DFT results

β-Ga2O3 (space group No. 12), complex of C at the O position and In at the Ga position by PBE0 (remark: the host may rearrange around C_O–In_Ga(+2)) -> (3+/2+) defect level above the top of the valence band 2.57 eV, (2+/0) defect level above the top of the valence band 2.70 eV
monoclinic HfO2 (space group P21/c), S on O's site next to Sn on Hf's site by PBE0 (remark: S_O–Sn_Hf(+8) has rearranged away from the named sites; the host may rearrange around S_O–Sn_Hf(+8); S_O–Sn_Hf(+8) may not be converged; the host may rearrange around S_O–Sn_Hf(+6); S_O–Sn_Hf(+6) may not be converged; a level of S_O–Sn_Hf may be missing) -> (8+/6+) defect level above the top of the valence band 0.65 eV
TiO2(B), O vacancy, site 4i at 0.13 0 0.5 by DD-RSH-CAM (remark: further charges may be stable) -> (2+/+) defect level above the top of the valence band 4.26 eV, (2+/+) defect level below the bottom of the conduction band 1.21 eV
MoO3 (space group No. 161), (11-20) surface, top layer half a plane of O, then half a plane of O and O by r2SCAN meta-GGA -> Δz of surface O (positive away from the slab center) 0.12 angstrom
PbFCl-type NdSF, (101) surface, top layer S, then F, from the bulk band edges by r2SCAN meta-GGA (remark: 4f levels left out) -> ionization potential 6.3 eV
La2GeS (space group No. 141), (101) surface, top layer LaS, then LaGe by r2SCAN+rVV10 -> Δz of surface S (positive away from the slab center) -0.08 angstrom, Δz of surface La (positive away from the slab center) -0.12 angstrom
SrGa2O4 (space group P21/c), Tb on Sr's site, site 4e at 0.46 0.74 0.15 by r2SCAN with HSE06 band edges (remark: 4f levels left out) -> (+/0) defect level above the top of the valence band 4.88 eV, donor ionization energy (+/0) 0.05 eV
In2O3 (space group No. 206), Al_i diffusion, bixbyite, q = +3 by r2SCAN meta-GGA -> migration barrier in all three dimensions 1.59 eV